Computed values

crystal, symmetry, case, theory, remark, result, measured
Sb₂Te₃, "I4₁md, tetragonal", -, r2SCAN, doubtful: it relaxed to a cell whose proportions differ from the given one's by over 8%, calculated E_g 0.78 eV, "Sb2Te3 (phase not stated): band gap 0.3 eV (thermal gap, slowly crystallized samples; zero gap also reported)"
yttrium sulfide YS₂, "C2/m, monoclinic", lattice parameters set to LuS₂ values, HSE06, -, bulk modulus B_0 90 GPa, -
CoPtRh₃Al₃ intermetallic, "P4mm, tetragonal", -, MS-PBEl, -, calculated E_g 0.00 eV, -
cobalt palladium nickel silicide CoPdNi₂Si₄, "Pm, monoclinic", "(001) in-plane biaxial strain of +3%, no out-of-plane cell relaxation", r2SCAN, -, mean NN distance 2.318 angstrom; min. Si–1NN distance 2.263 angstrom; longest Si–X distance (X = first-shell neighbor) 2.868 angstrom, -